DFT results

crystal	space group	case	method	remark	result
LiAgSO4	I-4	(100) slab, 7.6 Å film	MS0	-	CBM depth below vacuum 3.6 eV
Ta2Ru3IrAl2	P4mm	(110) slab, 4.3 Å film	HSE06 hybrid DFT	doubtful: it includes the strain energy of another functional's geometry	surface energy per unit area 2.4 J/m2
MgBeSn2As4	I-4	(100) slab, 8.7 Å film	DFT (PBEsol)	-	theoretical energy gap 0.5 eV
HgI2	-	sheet	r2SCAN meta-GGA	-	E_vac − E_VBM 6.7 eV